{"compound": "HfSn3S8", "space_group": "#166", "method": "GGA-PBEsol", "electron effective mass [m_e]": 0.41}
{"compound": "Pb8S6SeTe", "space_group": "#166", "system": "-1% uniaxial strain along [0001]", "method": "WC", "electron effective mass [m_e]": 0.13}
{"compound": "LaPb2TaO6", "space_group": "C2/m", "method": "r²SCAN", "electron effective mass [m_e]": 0.38}
{"compound": "ZnSn3O4", "space_group": "#99", "method": "r²SCAN", "remark": "doubtful", "electron effective mass [m_e]": 1.31}